crystal & space group & system & functional & remark & result \\
\hline
Cu$_{2}$MoSe$_{4}$ & I$\bar{4}$2m & - & HSE06 & - & electron band mass 1.17 m₀ \\
ZrNb$_{5}$N$_{6}$ & R32 & neutral niobium antisite on the zirconium site ($\mathrm{Nb_{Zr}}$), 48-atom cell & r2SCAN & - & average outward movement of the atoms coordinating the defect site -0.041 angstrom; maximum host-atom displacement 0.041 angstrom \\
ScCu$_{2}$Al$_{3}$ & P6/mmm & neutral scandium antisite on the copper site ($\mathrm{Sc_{Cu}}$), 36-atom cell, from the pure elements & OFR2 & doubtful: it includes the strain energy of another functional's geometry & E$_{form}$ 1.84 eV \\
Heusler MnRu2Ga & Fm-3m & (110) surface, 4.2 Å film & PBEsol+DMFT & not the ground state & largest local d moment surviving at long times in the paramagnet 3.755 Bohr magnetons; largest instantaneous d-shell magnetic moment 3.890 Bohr magnetons \\
Nb3WMo8 & Immm & (001) surface, 4.7 Å film & r²SCAN+SOC & - & workfunction 3.90 eV \\
Ti3Ta2Ru4Co & P4mm & neutral Ti vacancy (next to 4 Co, 4 Ru, 1 Ta and 5 Ti), 40-atom cell & HSE06 & - & average DOS within approximately ±0.4 eV of the Fermi level 0.549 states/eV per atom \\
PtAl4Si & R-3m & - & PBEsol & - & formation enthalpy -0.45 eV/atom \\
Ti$_{3}$AgTe$_{6}$ & R$\bar{3}$ & (11$\bar{2}$0) face, 6.6 Å film & r2SCAN & doubtful: it includes the strain energy of another functional's geometry & surface energy 0.38 J m⁻² \\
Pd$_{3}$Ag$_{2}$Sn & P2/m & - & PBEsol & - & average DOS within approximately ±0.4 eV of the Fermi level 0.331 states/eV per atom \\
Sr$_{2}$Rh$_{4}$ZnGa$_{3}$ & C222 & thallium replacing gallium ($\mathrm{Tl_{Ga}}$) (4-fold site), 1 in 9 & PBEsol & - & substitutional energy 1.12 eV \\
Ti$_{2}$Nb$_{2}$CN$_{3}$ & P4mm & - & r2SCAN & - & cell length a 3.084 angstrom; unit-cell parameter c 8.661 angstrom \\
Ti2CuH2 & I4/mmm & (100) surface, 7.8 Å film & optB88-vdW & doubtful: it includes the strain energy of another functional's geometry & surface energy 1.94 J m⁻² \\
HfZrSbAs & P-6m2 & - & PBEsol & - & elastic modulus C$_{33}$ 188.1 GPa; elastic modulus C$_{44}$ 116.6 GPa; isotropic Poisson ratio (VRH) 0.277; longitudinal sound speed in the polycrystalline material 4.740 km s⁻¹; transverse sound velocity v$_{t}$ of the polycrystalline aggregate 2.631 km s⁻¹; Debye temperature (elastic) 314.3 K \\
LaAg$_{2}$Sn & P6$_{3}$/mmc & (10$\bar{1}$0) face, 12.4 Å film & SOGGA & doubtful: it includes the strain energy of another functional's geometry & surface energy 1.18 J m⁻² \\
K$_{2}$TlPO$_{4}$ & Imm2 & (100) face, 5.7 Å film & PBEsol & - & CBM depth below vacuum 0.65 eV \\
Ti$_{3}$Ni$_{3}$GeSi$_{2}$ & P$\bar{6}$2m & (10$\bar{1}$0) face, 21.0 Å film & vdW-DF2 & doubtful: it includes the strain energy of another functional's geometry & surface energy 2.08 J m⁻² \\
SrTa4O11 & P6322 & P substituting for O (site 2 of 3), 1 in 22 & HSE06 & - & theoretical largest spacing between adjacent energy levels near the Fermi level 1.930 eV; theoretical gap between the highest occupied and lowest unoccupied levels 1.930 eV; net spin magnetic moment per cell 1 Bohr magnetons; maximum atom-resolved spin moment 0.513 Bohr magnetons \\
Ba$_{4}$N$_{2}$HBr & R$\bar{3}$m & (11$\bar{2}$0) face, 10.0 Å film & r2SCAN & - & valence band maximum below the vacuum level 2.27 eV \\
SnC$_{4}$Si$_{7}$ & Cm & - & r2SCAN & - & average DOS within approximately ±0.4 eV of the Fermi level 0.238 states/eV per atom \\
La2Pt5Zn5 & Pmmm & neutral Pt vacancy (next to 4 Pt and 4 Zn), 24-atom cell & r2SCAN & - & average DOS within approximately ±0.4 eV of the Fermi level 0.428 states/eV per atom \\
kesterite-type Cu$_{2}$ZnSnS$_{4}$ & - & phosphorus replacing zinc ($\mathrm{P_{Zn}}$), 1 in 4 & HSE06 & - & substitutional energy 4.20 eV \\
AgBiTe2 & R-3m & - & PBEsol & - & average DOS within approximately ±0.4 eV of the Fermi level 0.239 states/eV per atom \\
W2Cr2CN3 & P-6m2 & B substituting for C, 1 in 4 & r2SCAN & - & average DOS within approximately ±0.4 eV of the Fermi level 0.527 states/eV per atom \\
Ge$_{2}$S$_{3}$Se & Cm & arsenic replacing selenium ($\mathrm{As_{Se}}$), 1 in 6 & r²SCAN+D3(BJ) & - & cell length a 10.70 angstrom; length of lattice vector b 5.927 angstrom; unit-cell parameter c 6.012 angstrom; average distance from the dopant site to its 2 nearest neighbors 2.423 angstrom; per-atom volume change ΔV/V$_{0}$ -0.288 % \\